Compound & Symmetry & Case & Theory & Remark & Result \\
\hline
MoNiGe2 & P4mm & on the lattice of MoNiCu2 & MS-B86bl & - & mean Fermi velocity 4.192 10⁵ m/s \\
In1 Ru2 Sn1 & #123 & - & DFT-PBEsol & doubtful & mean Fermi velocity 4.725 10⁵ m/s \\
Cu1 Ge1 & #194 & - & DFT-r2SCAN & doubtful & mean Fermi velocity 10.51 10⁵ m/s \\
NbW2Mo & F-43m & - & HISS & - & mean Fermi velocity 9.638 10⁵ m/s; shear modulus (Hill average) 127.0 GPa; Young's modulus (Hill average) 333.0 GPa; elastic constant C11 531.6 GPa; elastic constant C12 175.1 GPa; elastic constant C44 100.9 GPa \\